amorphous InGaZnO_x (In/Ga/Zn molar ratio 1/1/4), In atom (neighbours O at 2.12, 2.15, 2.18 and 2.22 Å; nearest metal Zn at 3.06 Å; 1.7 Å from the defect) with the most spin in its sphere at an O vacancy (charge +1; the missing O was bonded to 2 In and 2 Zn; nearest metals In at 1.7 Å, Zn at 2.0 Å, Zn at 2.3 Å, Ga at 3.0 Å and In at 3.1 Å) by LAK on r2SCAN geometries (remark: not checked against measurements; a learned potential made the glass; the isotropic part lacks core polarization; this form is never the stable one in HSE06) → isotropic ¹¹⁵In HFCC 2398 MHz, ¹¹⁵In A-tensor principal value (smallest by absolute value) 2314 MHz, A_mid(¹¹⁵In) (hyperfine principal value of intermediate magnitude) 2320 MHz, largest-magnitude eigenvalue of the In-115 hyperfine matrix 2561 MHz
amorphous InGaZnO4 of low density (5.24 g/cm³), In atom (neighbours O at 2.09, 2.11, 2.16 and 2.34 Å; nearest metal Ga at 3.05 Å; 3.05 Å from the defect) with the most spin in its sphere at an O vacancy holding one H (charge 0; as H on metal; the missing O was bonded to 1 In, 1 Ga and 1 Zn; nearest metals Ga at 1.7 Å, Zn at 1.9 Å, Zn at 2.9 Å, In at 3.1 Å and In at 3.6 Å) by r2SCAN (remark: not checked against measurements; a learned potential made the glass; it may ionize in a larger cell; this method's Ga and In couplings were 30 to 70% too small in two measured radicals; the isotropic part lacks core polarization) → isotropic ¹¹⁵In HFCC 4341 MHz, ¹¹⁵In A-tensor principal value (smallest by absolute value) 4281 MHz, A_mid(¹¹⁵In) (hyperfine principal value of intermediate magnitude) 4284 MHz, largest-magnitude eigenvalue of the In-115 hyperfine matrix 4456 MHz
amorphous In-Zn oxide (In:Zn = 1:2), In atom (neighbours O at 2.10, 2.10, 2.12, 2.13, 2.37 and 2.52 Å; nearest metal In at 3.05 Å; 4.2 Å from the defect) at an O vacancy (charge +1; the missing O was bonded to 2 In and 2 Zn; nearest metals In at 1.8 Å, Zn at 2.0 Å, In at 2.6 Å, Zn at 3.0 Å and Zn at 3.0 Å) by LAK on r2SCAN geometries (remark: not checked against measurements; a learned potential made the glass; the isotropic part lacks core polarization; this form is never the stable one in HSE06) → isotropic ¹¹⁵In HFCC 12.2 MHz, ¹¹⁵In A-tensor principal value (smallest by absolute value) 11.0 MHz, A_mid(¹¹⁵In) (hyperfine principal value of intermediate magnitude) 11.5 MHz, largest-magnitude eigenvalue of the In-115 hyperfine matrix 14.1 MHz
amorphous InGaZnO_x (In/Ga/Zn molar ratio 4/1/1), In atom (neighbours O at 2.09, 2.11, 2.12 and 2.17 Å; nearest metal In at 3.16 Å; 2.32 Å from the defect) with the most spin in its sphere at an O vacancy (charge +1; the missing O was bonded to 3 In and 1 Zn; nearest metals In at 2.2 Å, In at 2.3 Å, Zn at 2.6 Å, In at 2.6 Å and Ga at 3.3 Å) by r2SCAN (remark: not checked against measurements; a learned potential made the glass; it may ionize in a larger cell; this method's Ga and In couplings were 30 to 70% too small in two measured radicals; the isotropic part lacks core polarization; this form is never the stable one in HSE06) → isotropic ¹¹⁵In HFCC 2109 MHz, ¹¹⁵In A-tensor principal value (smallest by absolute value) 2068 MHz, A_mid(¹¹⁵In) (hyperfine principal value of intermediate magnitude) 2072 MHz, largest-magnitude eigenvalue of the In-115 hyperfine matrix 2186 MHz
amorphous InGaZnO_x (In/Ga/Zn molar ratio 2/3/1), In atom (neighbours O at 2.08, 2.09, 2.12, 2.14 and 2.24 Å; nearest metal Zn at 3.12 Å; 4.13 Å from the defect) at an O vacancy (charge +1; the missing O was bonded to 1 In and 2 Ga; nearest metals Ga at 1.8 Å, In at 1.9 Å, Ga at 2.8 Å, Ga at 3.2 Å and Ga at 3.6 Å) by r2SCAN (remark: not checked against measurements; a learned potential made the glass; this method's Ga and In couplings were 30 to 70% too small in two measured radicals; the isotropic part lacks core polarization; this form is never the stable one in HSE06) → isotropic ¹¹⁵In HFCC -31.2 MHz, ¹¹⁵In A-tensor principal value (smallest by absolute value) -30.8 MHz, A_mid(¹¹⁵In) (hyperfine principal value of intermediate magnitude) -31.2 MHz, largest-magnitude eigenvalue of the In-115 hyperfine matrix -31.6 MHz
indium gallium oxide (amorphous, 1 In per 2 Ga), In atom (neighbours O at 2.10, 2.12, 2.13, 2.16, 2.23 and 2.42 Å; nearest metal In at 3.08 Å; 6.12 Å from the defect) at an O vacancy (charge +1; the missing O was bonded to 1 In and 2 Ga; nearest metals Ga at 1.7 Å, In at 1.9 Å, Ga at 2.3 Å, In at 2.7 Å and Ga at 3.5 Å) by LAK on r2SCAN geometries (remark: not checked against measurements; a learned potential made the glass; the isotropic part lacks core polarization; this form is never the stable one in HSE06) → isotropic ¹¹⁵In HFCC 72.8 MHz, ¹¹⁵In A-tensor principal value (smallest by absolute value) 71.2 MHz, A_mid(¹¹⁵In) (hyperfine principal value of intermediate magnitude) 71.3 MHz, largest-magnitude eigenvalue of the In-115 hyperfine matrix 75.8 MHz
amorphous InGaZnO_x (In/Ga/Zn molar ratio 1/1/2), In atom (neighbours O at 2.09, 2.16, 2.19, 2.25, 2.27 and 2.29 Å; nearest metal Zn at 3.01 Å; 4.41 Å from the defect) at an O vacancy (charge +1; the missing O was bonded to 1 Ga and 3 Zn; nearest metals Ga at 1.8 Å, Zn at 2.1 Å, Zn at 2.2 Å, Zn at 2.2 Å and In at 2.9 Å) by r2SCAN (remark: not checked against measurements; a learned potential made the glass; it may ionize in a larger cell; this method's Ga and In couplings were 30 to 70% too small in two measured radicals; the isotropic part lacks core polarization; this form is never the stable one in HSE06) → isotropic ¹¹⁵In HFCC 96.2 MHz, ¹¹⁵In A-tensor principal value (smallest by absolute value) 95.0 MHz, A_mid(¹¹⁵In) (hyperfine principal value of intermediate magnitude) 95.3 MHz, largest-magnitude eigenvalue of the In-115 hyperfine matrix 98.4 MHz
indium zinc oxide (amorphous, 1 In per 3 Zn), In atom (neighbours O at 2.04, 2.07, 2.08 and 2.10 Å; nearest metal Zn at 3.10 Å; 2.45 Å from the defect) at an O vacancy (charge +1; the missing O was bonded to 2 In and 2 Zn; nearest metals Zn at 1.8 Å, Zn at 2.3 Å, In at 2.4 Å, In at 2.6 Å and Zn at 2.8 Å) by r2SCAN (remark: not checked against measurements; a learned potential made the glass; it may ionize in a larger cell; this method's Ga and In couplings were 30 to 70% too small in two measured radicals; the isotropic part lacks core polarization; this form is never the stable one in HSE06) → isotropic ¹¹⁵In HFCC 178 MHz, ¹¹⁵In A-tensor principal value (smallest by absolute value) 175 MHz, A_mid(¹¹⁵In) (hyperfine principal value of intermediate magnitude) 175 MHz, largest-magnitude eigenvalue of the In-115 hyperfine matrix 185 MHz
indium gallium oxide (amorphous, 3 In per 1 Ga), In atom (neighbours O at 2.14, 2.19, 2.21, 2.25 and 2.34 Å; nearest metal Ga at 3.04 Å; 2.11 Å from the defect) at an O vacancy (charge +1; the missing O was bonded to 1 In and 2 Ga; nearest metals Ga at 1.7 Å, In at 2.1 Å, Ga at 2.4 Å, Ga at 2.7 Å and Ga at 3.5 Å) by LAK on r2SCAN geometries (remark: not checked against measurements; a learned potential made the glass; the isotropic part lacks core polarization; this form is never the stable one in HSE06) → isotropic ¹¹⁵In HFCC 1133 MHz, ¹¹⁵In A-tensor principal value (smallest by absolute value) 1083 MHz, A_mid(¹¹⁵In) (hyperfine principal value of intermediate magnitude) 1085 MHz, largest-magnitude eigenvalue of the In-115 hyperfine matrix 1230 MHz
amorphous In-Ga-Zn oxide (In:Ga:Zn = 1:4:1), In atom (neighbours O at 2.13, 2.29, 2.31 and 2.32 Å; nearest metal Ga at 3.14 Å; 1.23 Å from the defect) with the most spin in its sphere at an O vacancy (charge +1; the missing O was bonded to 1 In and 2 Ga; nearest metals In at 1.2 Å, Ga at 2.6 Å, Ga at 3.1 Å, Ga at 3.3 Å and Zn at 3.4 Å) by r2SCAN (remark: not checked against measurements; a learned potential made the glass; this method's Ga and In couplings were 30 to 70% too small in two measured radicals; the isotropic part lacks core polarization; this form is never the stable one in HSE06) → isotropic ¹¹⁵In HFCC 8301 MHz, ¹¹⁵In A-tensor principal value (smallest by absolute value) 8219 MHz, A_mid(¹¹⁵In) (hyperfine principal value of intermediate magnitude) 8226 MHz, largest-magnitude eigenvalue of the In-115 hyperfine matrix 8458 MHz
amorphous-phase In2O3, In atom (neighbours O at 2.04, 2.14, 2.15 and 2.16 Å; nearest metal In at 3.21 Å; 2.18 Å from the defect) at an O vacancy (charge +1; the missing O was bonded to 4 In; nearest metals In at 2.0 Å, In at 2.2 Å, In at 2.3 Å, In at 2.7 Å and In at 3.4 Å) by LAK on r2SCAN geometries (remark: not checked against measurements; a learned potential made the glass; it may ionize in a larger cell; the isotropic part lacks core polarization; this form is never the stable one in HSE06) → isotropic ¹¹⁵In HFCC 828 MHz, ¹¹⁵In A-tensor principal value (smallest by absolute value) 789 MHz, A_mid(¹¹⁵In) (hyperfine principal value of intermediate magnitude) 794 MHz, largest-magnitude eigenvalue of the In-115 hyperfine matrix 902 MHz
amorphous In-Ga-Zn oxide (In:Ga:Zn = 2:1:3), In atom (neighbours O at 2.11, 2.19, 2.22, 2.23, 2.24 and 2.35 Å; nearest metal Ga at 3.00 Å; 6.24 Å from the defect) at an O vacancy holding one H (charge 0; as H on metal; the missing O was bonded to 3 In and 1 Zn; nearest metals In at 2.0 Å, In at 2.1 Å, Zn at 2.4 Å, Zn at 3.2 Å and Zn at 3.2 Å) by LAK on r2SCAN geometries (remark: not checked against measurements; a learned potential made the glass; it may ionize in a larger cell; the isotropic part lacks core polarization; this form is never the stable one in HSE06) → isotropic ¹¹⁵In HFCC 52.5 MHz, ¹¹⁵In A-tensor principal value (smallest by absolute value) 52.3 MHz, A_mid(¹¹⁵In) (hyperfine principal value of intermediate magnitude) 52.4 MHz, largest-magnitude eigenvalue of the In-115 hyperfine matrix 52.8 MHz
amorphous In-Ga oxide (In:Ga = 2:1), In atom (neighbours O at 2.08, 2.12, 2.13, 2.27, 2.34 and 2.38 Å; H at 2.12 Å; nearest metal Ga at 3.07 Å; 2.12 Å from the defect) at interstitial H (charge 0; as H on metal; nearest metals In at 2.1 Å, Ga at 2.7 Å, In at 2.8 Å, In at 3.2 Å and Ga at 3.2 Å) by LAK on r2SCAN geometries (remark: a learned potential made the glass; the structure isn't a minimum in HSE06; the isotropic part lacks core polarization; this form is never the stable one in HSE06) → isotropic ¹¹⁵In HFCC -175 MHz, ¹¹⁵In A-tensor principal value (smallest by absolute value) -153 MHz, A_mid(¹¹⁵In) (hyperfine principal value of intermediate magnitude) -183 MHz, largest-magnitude eigenvalue of the In-115 hyperfine matrix -188 MHz
amorphous InGaZnO_x (In/Ga/Zn molar ratio 1/2/1), In atom (neighbours O at 2.05, 2.13, 2.16, 2.26 and 2.37 Å; nearest metal Ga at 2.79 Å; 2.13 Å from the defect) at an O vacancy (charge +1; the missing O was bonded to 1 In, 1 Ga and 1 Zn; nearest metals Ga at 1.9 Å, In at 2.1 Å, Zn at 2.1 Å, Zn at 3.4 Å and Ga at 3.5 Å) by r2SCAN (remark: not checked against measurements; a learned potential made the glass; this method's Ga and In couplings were 30 to 70% too small in two measured radicals; the isotropic part lacks core polarization; this form is never the stable one in HSE06) → isotropic ¹¹⁵In HFCC 1224 MHz, ¹¹⁵In A-tensor principal value (smallest by absolute value) 1179 MHz, A_mid(¹¹⁵In) (hyperfine principal value of intermediate magnitude) 1180 MHz, largest-magnitude eigenvalue of the In-115 hyperfine matrix 1314 MHz
indium gallium oxide (amorphous, 1 In per 1 Ga), In atom (neighbours O at 2.07, 2.15, 2.16, 2.19 and 2.30 Å; nearest metal Ga at 3.08 Å; 4.47 Å from the defect) at interstitial H (charge 0; as H on metal; nearest metals Ga at 1.9 Å, Ga at 2.5 Å, In at 2.7 Å, Ga at 2.7 Å and In at 2.7 Å) by LAK on r2SCAN geometries (remark: a learned potential made the glass; the isotropic part lacks core polarization; this form is never the stable one in HSE06) → isotropic ¹¹⁵In HFCC 69.8 MHz, ¹¹⁵In A-tensor principal value (smallest by absolute value) 65.1 MHz, A_mid(¹¹⁵In) (hyperfine principal value of intermediate magnitude) 65.3 MHz, largest-magnitude eigenvalue of the In-115 hyperfine matrix 79.1 MHz
indium gallium oxide (amorphous, 1 In per 5 Ga), In atom (neighbours O at 2.05, 2.12, 2.14, 2.19, 2.42 and 2.52 Å; nearest metal Ga at 2.95 Å; 4.65 Å from the defect) at an O vacancy (charge +1; the missing O was bonded to 3 Ga; nearest metals Ga at 1.7 Å, Ga at 1.8 Å, Ga at 2.3 Å, Ga at 2.7 Å and Ga at 3.4 Å) by HSE06 on r2SCAN geometries (remark: not checked against measurements; a learned potential made the glass; the structure isn't a minimum in HSE06; this method's Ga and In couplings were 30 to 70% too small in two measured radicals; the isotropic part lacks core polarization; this form is never the stable one in HSE06) → isotropic ¹¹⁵In HFCC 43.5 MHz, ¹¹⁵In A-tensor principal value (smallest by absolute value) 39.6 MHz, A_mid(¹¹⁵In) (hyperfine principal value of intermediate magnitude) 40.3 MHz, largest-magnitude eigenvalue of the In-115 hyperfine matrix 50.7 MHz